When ordered CuS₀.₈Te₀.₂ (I4̄) is calculated with MACE-MPA-0 (machine-learned potential), the minimum optical phonon frequency ω_min at the Γ point (imaginary modes negative) is 66.56 1/cm.